Simulation summary

DFT-PBEsol predicts that InGa$_{2}$Al$_{3}$AsP$_{5}$ (space group Cm) has a hole effective mass (harmonic mean over directions) of 0.293 mₑ, an isotropic shear modulus μ (Hill approximation) of 42.58 GPa, a Young's modulus E in the Hill approximation of 108.4 GPa, a maximum zone-centre vibrational frequency of the computational cell of 422.6 cm⁻¹ and a mixing energy relative to InGa$_{2}$Al$_{3}$As$_{6}$ and InGa$_{2}$Al$_{3}$P$_{6}$ in the Cm structure of 5.612 meV per atom.
DFT-PBEsol gives a (110) slab of HfCd (about 9 Å thick ({100} on the underlying cubic axes), with Ga for the outermost Cd) a mean NN distance of 2.940 Å, a separation of the outermost nuclei along the surface normal of 6.186 Å and a shortest interatomic distance between a substituted site and the remainder of the film of 2.951 Å.
PW91 gives MoRu$_{5}$ (space group P$\bar{6}$m2) an average DOS within approximately ±0.4 eV of the Fermi level of 0.879 states/eV per atom.
RPBE+D3 predicts that InAlO3 (space group R3) has a volume of 11 Å3/atom.